First-principles data

| formula | symmetry | case | method | remark | result |
|---|---|---|---|---|---|
| gallium nitride | - | vacant nitrogen site paired with a magnesium dopant on a gallium site ($\mathrm{Va_{N}}$–$\mathrm{Mg_{Ga}}$), charge +1, spin 1/2, about Cs symmetry, nucleus: Ga with 3 N at 1.89 to 1.90 Å, with the most spin, mean of 2 alike | DD-PBE0 on HSE06 geometries | this charge is never the stable one | C$_Q$(⁶⁹Ga) 78.9 MHz; spin-up minus spin-down electron count in the atom's Voronoi cell 0.177 electrons |
| anatase titanium dioxide | - | germanium diffusing interstitially, path: the lowest for long-range travel, charge +4 | r²SCAN | not checked against measurements | lowest principal value of the elastic dipole difference, saddle point minus orientation-averaged ground state (positive = expansive) -4.2 eV; second-largest eigenvalue of the migration dipole tensor P$_{sad}$ − ⟨P$_{gs}$⟩, ground state averaged over its orientations, positive sign for dilation -1.7 eV; maximum eigenvalue of the elastic dipole difference P$_{saddle}$ − ⟨P$_{gs}$⟩, with ⟨ ⟩ the average over orientations (positive = expansive) 2.6 eV |
| amorphous SiO$_2$ with 4.1 OH/nm² | - | band of the torsion of CH3 bonded to N (mixed with the skeletal bend at Si bonded to two C, N and O; skeletal bend at Si bonded to four O; 2 modes per cell) at the reacting site after the step O-H* + SiMe3(NMe2) → O-SiMe2(NMe2)* + CH4, in-plane cell area of 1.5 nm² | rev-vdW-DF2 | such values missed their lab check in r2SCAN+rVV10; one small patch, and a learned potential made the glass; the product may have lower forms; less sure, as it couples to atoms that were held | intensity-weighted centroid of the harmonic frequencies 273 cm⁻¹ |
| H-terminated Si$_{0.75}$Ge$_{0.25}$(001)-(2×1) at the in-plane lattice parameter of Si (−1.0% strain) | - | reaction H* + H* → H2(g) (recombinative desorption) at the two atoms of one dimer (Ge-H and Ge-H), A = 2.36 nm² per surface cell | transition-state theory on r²SCAN+rVV10 | this method missed its lab check on barriers; one random arrangement of the alloy | common logarithm of the reaction rate constant over the barrier (s⁻¹) at T = 400 °C -2.8; common logarithm of the reaction rate constant over the barrier (s⁻¹) at T = 600 °C 1.0; common logarithm of the reaction rate constant over the barrier (s⁻¹) at T = 800 °C 3.4; common logarithm of the reaction rate constant over the barrier (s⁻¹) at T = 1000 °C 5.0 |
| the aqueous cleavage of the Si-N bond of Si(NHSiH3)3-NH2 (a cluster model of silicon nitride) by HO2⁻ (keeping its O-O bond) | - | 3 further explicit waters, etchant at 1 mol/L, an alternative to the lowest path found, associative path | ωB97M-V/C-PCM//B3LYP-D4 | this method missed its lab check; ωB97M-V's Si-N barriers are far below those from measured etch rates | maximum Gibbs energy rise from the reactants or any minimum to a later transition state at 25 °C 55.7 kJ mol⁻¹ |
| InGaZnO$_4$ (amorphous) | - | Ga atom (bonded to 4 O; 3.03 Å from the defect) at interstitial H (charge -1; as H on metal; nearest metals In at 1.8 Å, Zn at 2.0 Å, Ga at 2.9 Å, Ga at 3.0 Å and Ga at 3.2 Å) | r²SCAN | such values missed their lab check; a learned potential made the glass; usually not the lowest form at this charge; includes a lasting rearrangement of the glass | C_Q (e²qQ/h) of ⁷¹Ga -13.0 MHz; asymmetry parameter of the nuclear quadrupole interaction 0.43 |
| CH3CH2CH2CH adsorbed on Si-terminated ZrSi2(021) (axes c < a < b) | - | - | rev-vdW-DF2 | - | d(C_ads–Si_surf), shortest 1.83 Å; d(C_ads–Zr_surf), shortest 2.42 Å; longest intra-adsorbate C-C bond length 1.54 Å |
| phosphorus at the Σ11 [1$\bar{1}$0](332) symmetrical tilt grain boundary in body-centered cubic molybdenum | - | interstitial site, solute coverage 1.07 atoms/nm² | r²SCAN | - | minimum P-Mo distance 2.26 Å; Bader charge of the P solute -1.11 e; expansion normal to the boundary relative to the clean boundary 0.13 Å |
| hydrogenated amorphous silicon carbonitride (SiCN:H) with 39% H (modelled as Si36N22C28H54) | - | reaction Si-CH3 + HBr → Si-Br + CH4 of one molecule with one Si-CH3 bond, at one 1.86 Å bond picked as typical, with the attacked Si bonded to 2 N and 2 C, and the leaving C to 3 H and 1 Si at angles of 110°, 110° and 113° to the bond | PBE0-D3(BJ) on r²SCAN+rVV10 geometries | the glass is a bond-switching model; the highest of 2 saddles | calculated E$_g$ (Γ point, TS) 5.58 eV |
| silicon segregated at the Cu(111)∥Ru(0001) coincidence interface | - | A = 0.72 nm² per solute, coincidence lattice of 13:12 surface meshes, azimuthal rotation 16.1°, Ru strained by -2.7% and -2.7% | r²SCAN | not checked against measurements; an idealized interface, with no sites tried inside the Ru; the conductor would break within itself first | surface segregation energy of the solute at the Ru fracture surface relative to a substitutional site in bulk Cu (negative = favorable) -0.40 eV |
| single nickel atom on the (111) face of iridium | - | - | transition-state theory on r²SCAN+rVV10 | this method missed its lab check on barriers; functionals disagree on its spin | single-path hopping rate in the most favourable direction at 25 °C 1.3e+08 s⁻¹; single-path hopping rate in the most favourable direction at 100 °C 9.7e+08 s⁻¹; single-path hopping rate in the most favourable direction at 250 °C 9.7e+09 s⁻¹; single-path hopping rate in the most favourable direction at 400 °C 3.5e+10 s⁻¹ |
| amorphous In-Ga-Zn oxide (In:Ga:Zn = 1:4:1) | - | O atom (bonded to 1 In, 1 Ga and 2 Zn; 3.82 Å from the defect) at an O vacancy holding one H (charge +1; as H on metal; the missing O was bonded to 3 Ga; nearest metals Ga at 1.8 Å, Ga at 2.3 Å, Ga at 2.8 Å, Ga at 3.0 Å and Ga at 3.1 Å) | r²SCAN | such values missed their lab check; a learned potential made the glass | ¹⁷O NMR quadrupolar coupling parameter C_Q -2.85 MHz; asymmetry parameter of the nuclear quadrupole interaction 0.39 |
| YRhGe | Pnma, orthorhombic | r2SCAN-relaxed structure, b < a < c | r²SCAN + Boltzmann transport with a constant mean free path | this method missed its lab check; the bands' parts of the mean Hall coefficient nearly cancel, so unequal scattering could change even its sign | initial slope dρ_H/dB of the ordinary Hall resistivity for B ∥ a at 295 K (negative if electron-like) 3.08 ×10⁻¹⁰ m³/C; ordinary R$_H$ (B ∥ b, B → 0, 295 K) 2.17 ×10⁻¹⁰ m³/C; 295 K low-field ordinary Hall coefficient (B along c, electrons negative, holes positive) -4.30 ×10⁻¹⁰ m³/C; orientationally averaged weak-field ordinary Hall coefficient at 295 K 0.316 ×10⁻¹⁰ m³/C |
| amorphous In-Ga-Zn-O (In:Ga:Zn = 3:1:1) | - | O atom (bonded to 2 In and 2 Zn; 2.84 Å from the defect) at an O vacancy (charge 0; the missing O was bonded to 1 In and 2 Ga; nearest metals Ga at 1.6 Å, In at 1.7 Å, Ga at 2.4 Å, Zn at 2.6 Å and In at 3.4 Å) | r²SCAN | not checked against measurements; a learned potential made the glass; with the core hole its sign may differ | O 1s binding energy shift without final-state effects, relative to the O average in the defect-free film 0.60 eV; ΔE$_B$(O 1s, initial state) with respect to the same site in the defect-free cell 0.07 eV |
| a free-standing (112) film of 8 cation layers cut from tetragonal (P42/nmc) Hf0.5Zr0.5O2 | - | indexed on a 3.6 × 3.6 × 5.2 Å cell, Hf and Zr in alternate planes, with 3 HCl taken up on each face per 37 Å² cell | r²SCAN on r²SCAN+rVV10 geometries | not checked against measurements | E(parent bulk) − E(monoclinic P21/c bulk) 114.1 meV per cation |
| reaction SiOFBr(g) + e⁻ → SiOBr(g) + F⁻(g) | - | - | CCSD(T)//ωB97X-D3(BJ) | not checked against measurements | thermochemical threshold at 0 K 2.75 eV |
| gaseous Rh(OH)2⁻ | - | triplet, anion of: dihydroxorhodium | ωB97X-D3(BJ) | - | energy of zero-point vibrations 0.643 eV; ω$_{min}$ (harmonic) 87 cm⁻¹; highest harmonic vibrational frequency 3900 cm⁻¹ |
| MoF$_3$Cl$_2$⁺ formation from gas-phase MoF$_3$Cl$_3$ (e⁻ + MoF$_3$Cl$_3$ → MoF$_3$Cl$_2$⁺ + Cl + 2e⁻) | - | - | ωB97M-V//ωB97X-D3(BJ) | not checked against measurements | thermochemical threshold at 0 K 11.08 eV |
| pristine W(110) compared with an amorphous Si$_3$N$_4$ surface carrying 4.3 NH$_2$ and 4.3 NH groups per nm² | - | initial uptake of MoCl5 after the inhibitor trimethylamine (100 Pa; a layer with a one-molecule gap in each cell wherever it stays), partial pressure of the precursor: 10 Pa | transition-state theory on r²SCAN+rVV10 (no better than guessing on published processes) | this method missed its lab check on sticking probabilities; first steps on ideal surfaces, not a film's selectivity; one patch of a glass that a learned potential made; the slab has a lower form; this approach missed its lab check on selectivity; uptake on Si3N4 may be too high; uptake on W(110) is rough | log10 of the ratio of the uptake rate on W(110) to that on Si$_3$N$_4$ at 250 °C 0.0; log10 of the ratio of the uptake rate on W(110) to that on Si$_3$N$_4$ at 400 °C 0.1; log10 of the ratio of the uptake rate on W(110) to that on Si$_3$N$_4$ at 550 °C 0.5 |
| single Sc atom on freestanding 1H-WS$_2$ monolayer with an S divacancy formed by removing the top and bottom S atoms of one column | - | - | r²SCAN+rVV10 | not checked against measurements | barrier to cross the sheet from its landing position 5.12 eV |
| Rh2Si | Pnma | Rh on Si's site | PBEsol + defect scattering theory | not checked against measurements | direction-averaged residual resistivity per atomic percent in the dilute limit 55.0 μΩ cm per at.% |
| RuF₃* dissociation to RuF₂* + F* at the (0001) surface of ruthenium | - | - | RPBE//rev-vdW-DF2 | - | reaction barrier measured from the adsorbed reactant 0.34 eV |
| neutral Be atom interacting with a neutral Sb atom in vacuum | - | lowest-lying state found, measured from the free-atom dissociation limit | scalar-relativistic MP2 | not checked against measurements | interatomic potential at 0.125 Å 9320.6 eV; interatomic potential at 0.15 Å 6804.2 eV; interatomic potential at 0.2 Å 4034.2 eV; interatomic potential at 0.25 Å 2555.4 eV; interatomic potential at 0.3 Å 1686.4 eV; interatomic potential at 0.35 Å 1160.6 eV |
| Si(111), with one H on each top Si atom | - | ordered monolayer of the alkyne C14H26 (Si-H* + R-C≡CH → Si-CH=CHR*, R = dodecyl), 3.13 molecules per nm², 2 per cell | rev-vdW-DF2 | this kind of calculation missed its lab check | coating thickness t (highest atom of the surface before coating to highest atom of the monolayer, H ignored) 11.5 Å |